DFT results

Formula; Symmetry; Case; experimental value; Functional; Remark; ΔE_f [eV per atom]
RuK2I6; Fm-3m; -; -; SevenNet-l3i5 (machine-learned potential); -; -0.82
alpha-AuTi; -; -; -; BLYP; doubtful: it includes the strain energy of another functional's geometry; -0.39
SrNa2SeS; P3m1; superlattice with 1/1 periodicity; -; WC; doubtful: it includes the strain energy of another functional's geometry; -1.57
Cu2BaO2; I4_1/amd; -; -; DFT-PBEsol; -; -1.36
NbS2; R-3m; -; NbS2 (phase not stated): formation enthalpy = -356 kJ/mol (298.15 K); r2SCAN+D3(BJ); -; -1.23
Zr2PtCo3Si2Ge2; Pmm2; 1 + 1 superlattice; -; DFT-PBEsol; -; -0.75
CdMgTe2; P4/mmm; -; -; DFT-HSE06; doubtful: it includes the strain energy of another functional's geometry; -0.66
Ag2GeSTe2; Cmc2_1; -; -; SCAN; doubtful: it includes the strain energy of another functional's geometry; -0.09
InMg2CaO; P4/mmm; -; -; DFT-PBEsol; -; -1.16
CaO2; I4/mmm; -; formation enthalpy = -2.277 eV/atom (CaC2 type, 298 K); DFT-PBEsol; doubtful: two programs disagree under PBEsol; -1.96
GaInHf4C2; R-3m; superlattice with 2/2 periodicity; -; r2SCAN+SOC; doubtful: it includes the strain energy of another functional's geometry; -0.83
BiGaInCoLa; Pmmm; superlattice with 1/1 periodicity; -; DFT-PBEsol; -; -0.42
LaNiGe2; Cmcm; -; -; DFT-HSE06; -; -0.85
RhMo3; Pm-3n; -; -; DFT-HSE06; -; 0.05
Na2SiO3; Cmc2_1; -; formation enthalpy = -1554.9 kJ/mol (298 K); DFT-PBEsol; -; -2.40
SnGeS4; P222_1; superlattice with 2/2 periodicity; -; DFT-PBEsol; -; -0.33